First-principles data

[DFT-LDA] HfOsCoGa (F-43m): mean density of states in a window of roughly ±0.2 eV centred on EF = 0.246 states/eV per atom, mean Fermi velocity ⟨vF⟩ = 2.552 10⁵ m/s
[OFR2] TaAl (P4/nmm), lattice fixed to that of WAl: mean density of states in a window of roughly ±0.2 eV centred on EF = 0.731 states/eV per atom, mean Fermi velocity ⟨vF⟩ = 4.584 10⁵ m/s